First-principles data

Within r2SCAN meta-GGA, CuBi2PtO6 in R3 is found to have a density of states within about 0.2 eV of the Fermi level of 0.376 states/eV per atom, a spin polarisation near the Fermi level of -98.66 % and a largest spin moment on one atom of 0.554 μB. Within vdW-DF-cx, HfZrCdC in Amm2 (+3.38% shear strain between [100] and [010]) is found to have a density of states within about 0.2 eV of the Fermi level of 0.373 states/eV per atom. Within revTPSS, cubic NbCoNiAl in F-43m (-0.5% (001) biaxial strain) is found to have a density of states within about 0.2 eV of the Fermi level of 0.812 states/eV per atom, a mean Fermi velocity of 2.494 10⁵ m/s, a spin polarisation near the Fermi level of -47.57 %, a largest spin moment on one atom of 0.863 μB, an energy relative to the unstrained cell of 0.072 meV/atom and a mean in-plane stress, positive in tension of -0.379 GPa. Zr2TiZn3 in P4/mmm was studied in r2SCAN meta-GGA, where its density of states within about 0.2 eV of the Fermi level equals 0.307 states/eV per atom. Within DFT (PBEsol), monoclinic Co₂Pt₃ in C2/m is found to have a density of states within about 0.2 eV of the Fermi level of 1.090 states/eV per atom, a spin polarisation near the Fermi level of -48.82 % and a largest spin moment on one atom of 1.895 μB. Within HSE06 hybrid DFT, tetragonal InAlAsSb in P4/mmm is found to have a density of states within about 0.2 eV of the Fermi level of 0.462 states/eV per atom and a mean Fermi velocity of 8.290 10⁵ m/s. C15 UAl₂ (+1% [001] uniaxial strain) was studied in PBEsol+SOC, where its density of states within about 0.2 eV of the Fermi level equals 1.839 states/eV per atom, its largest spin moment on one atom equals 1.744 μB and its largest orbital moment on one atom, in size equals 1.596 μB. Within HSE06 hybrid DFT, NbW7 in P4/mmm (at 12 GPa) is found to have a density of states within about 0.2 eV of the Fermi level of 0.316 states/eV per atom. Within r2SCAN+SOC, orthorhombic Zr₂TaVGe₂ in Immm is found to have a density of states within about 0.2 eV of the Fermi level of 0.464 states/eV per atom. hexagonal SrPd₃Cu₂ in P6/mmm was studied in DFT (PBEsol), where its density of states within about 0.2 eV of the Fermi level equals 0.444 states/eV per atom. Within HSE06 hybrid DFT, DyAgCu4 in F-43m (+2% biaxial strain in the (111) plane) (remark: doubtful: the cells may be in different spin or electronic states, so their differences needn't come from the stated change) is found to have a density of states within about 0.2 eV of the Fermi level of 0.378 states/eV per atom, a spin polarisation near the Fermi level of -15.33 % and a largest spin moment on one atom of 5.087 μB. Within DFT (PBEsol), hexagonal Ti₄AuC₂As in P-6m2 is found to have a density of states within about 0.2 eV of the Fermi level of 0.694 states/eV per atom. orthorhombic AuTaS₃ in Cmcm (pressurized to 16 GPa) was studied in HSE06 hybrid DFT, where its density of states within about 0.2 eV of the Fermi level equals 0.032 states/eV per atom. Within WC, rhombohedral WSiC₂ in R3m (+1.6% [1-100] uniaxial strain) is found to have a density of states within about 0.2 eV of the Fermi level of 0.401 states/eV per atom and a mean Fermi velocity of 3.420 10⁵ m/s. Within OFR2, monoclinic Ta₂Se₃ in P2₁/m (+1.5% [100] uniaxial strain) is found to have a density of states within about 0.2 eV of the Fermi level of 0.419 states/eV per atom. orthorhombic MoCr₂C in Cmcm (-1.5% [100] uniaxial strain) was studied in TM, where its density of states within about 0.2 eV of the Fermi level equals 0.737 states/eV per atom.